Computed values

According to HSE06 hybrid DFT, K₃LiTi₂O₆ in C2/m, No. 12 has an E_form of -2.42 eV/atom.

At the r2SCAN meta-GGA level, NaSbBr₂F₂ in P1̄, No. 2 shows an E_form of -1.87 eV/atom.

At the r²SCAN+rVV10 level, La3CuBr3 in Pm-3m shows an E_form of -1.35 eV/atom.

According to r2SCAN meta-GGA, La4PtO5 in P-3m1 has an E_form of -3.23 eV/atom.

According to PBE0, Ag4PbSI4 in P3m1 has an E_form of -0.42 eV/atom.

At the r2SCAN meta-GGA level, K2Be(CN2)2 in I-4 shows an E_form of -0.60 eV/atom.

At the HSE06+D3 level, HgGa₂Se₄ in C2/m, No. 12 shows an E_form of -0.52 eV/atom.

At the r2SCAN meta-GGA level, AuInSiTe₄ in I4̄, No. 82 shows an E_form of -0.21 eV/atom.